Computed values

triclinic LiCuInAlTe2S2 (space group P1) | AM05 (remark: doubtful: it includes the strain energy of another functional's geometry) | mixing enthalpy with respect to I-4 LiCuInAlTe4 and I-4 LiCuInAlS4: 24.91 meV/atom